{"compound": "Hf(cyclo[CCHCHCHCH])(NH) adsorbed on Hf/N-terminated HfN(100)", "method": "rev-vdW-DF2", "Hf-N bond length within the adsorbate [Å]": 2.01}